DFT results

| Compound | Space group | Theory | Result |
|---|---|---|---|
| Ba₂InO₄ | I4/mmm, No. 139 | r2SCAN+rVV10 | density 6.43 g/cm^3; energy above the convex hull of competing phases 60 meV atom⁻¹; energy of cohesion 5.00 eV/atom; DOS(EF) 0.34 per eV per atom |
| GaInS₃ | Cmc2₁, No. 36 | r2SCAN+rVV10 | density 4.18 g/cm^3; energy above the convex hull of competing phases -9 meV atom⁻¹; energy of cohesion 3.77 eV/atom |